{"formula": "BiScHf2O8", "sg": "Imm2", "xc": "r2SCAN meta-GGA", "enthalpy of formation [eV per atom]": -2.93}
{"formula": "P63/mmc NiSb(10-11) on F-43m ZnS(110)", "xc": "r2SCAN+rVV10", "remark": "this method failed a lab check: work of separation", "ideal work of separation [J/m^2]": 0.894}
{"formula": "orthorhombic Te2SO7(010) with a tetragonal HgI2(001) overlayer", "xc": "r2SCAN+rVV10 with HSE06 band edges", "hole barrier from HgI2 into Te2SO7 [eV]": 2.86, "electron barrier from Te2SO7 into HgI2 [eV]": -0.197}
{"formula": "α-W(110)/rock-salt MgO(100) stack, coincidence cell 2", "xc": "r2SCAN+rVV10", "minimum distance across the interface d_min [Å]": 2.32, "potential step due to the interface dipole [eV]": 2.13}
{"formula": "trigonal MgCl2(0001)/cubic BaF2(111) stack", "xc": "r2SCAN+rVV10", "ideal work of separation [J/m^2]": 0.181, "minimum distance across the interface d_min [Å]": 3.07, "potential step due to the interface dipole [eV]": -0.168}
{"formula": "R-3m Bi(01-12) on Pnma BiF3(010), fit 2", "xc": "r2SCAN+rVV10", "minimum distance across the interface d_min [Å]": 3.10, "potential step due to the interface dipole [eV]": -0.561}
{"formula": "monoclinic SrAlGeN3", "sg": "P2_1, No. 4", "case": "partner: Ag(111), face: (2 0 -1)", "xc": "r2SCAN+rVV10", "interfacial adhesion work W_adh with Ag(111) at the r²SCAN+rVV10 level [J/m^2]": 1.24, "ratio of work of adhesion to work of cohesion for the interface with Ag(111) (DFT, r2SCAN+rVV10)": 0.53, "r2SCAN+rVV10 interfacial energy with Ag(111) [J/m^2]": 1.71}
{"formula": "Ni2Si on Si(111)", "xc": "r2SCAN meta-GGA", "interface energy per unit area [J/m^2]": 0.511}
{"formula": "ScZr2Bi", "sg": "P4/mmm", "xc": "r2SCAN+rVV10", "atomic volume [Å3/atom]": 22.7}
{"formula": "cubic Na2S(111) with a cubic RbF(100) overlayer", "xc": "r2SCAN+rVV10 with HSE06 band edges", "hole barrier from RbF into Na2S [eV]": -3.79, "electron barrier from Na2S into RbF [eV]": 0.363}
{"formula": "rhombohedral TiVO3", "sg": "R-3, No. 148", "xc": "HSE06 hybrid DFT", "calculated lowest direct bandgap [eV]": 1.66}
{"formula": "hcp Lu(10-10) contact to cubic LiCl(100)", "xc": "r2SCAN+rVV10 with HSE06 band edges", "remark": "this method failed a lab check: a barrier's change between two metals on one substrate", "n-SBH [eV]": 2.70, "p-SBH [eV]": 5.19}
{"formula": "cubic VN(100) contact to cubic ZnSe(110), coincidence cell 2", "xc": "r2SCAN+rVV10 with HSE06 band edges", "remark": "this method failed a lab check: a barrier's change between two metals on one substrate", "n-SBH [eV]": 0.761, "p-SBH [eV]": 1.58}
{"formula": "tetragonal CuGaSe2(110) with a cubic CuBr(110) overlayer", "xc": "r2SCAN+rVV10 with HSE06 band edges", "hole barrier from CuBr into CuGaSe2 [eV]": -0.260, "electron barrier from CuGaSe2 into CuBr [eV]": 0.564}
{"formula": "tetragonal Y2Hf2Cu2O", "sg": "I4/mmm, No. 139", "xc": "r2SCAN meta-GGA", "first-step mass gain due to Mg uptake [%]": 1.3}
{"formula": "P-3m1 ZrTe2(0001) on P21/m V2O5(001)", "xc": "r2SCAN+rVV10", "remark": "this method failed a lab check: work of separation", "ideal work of separation [J/m^2]": 0.276}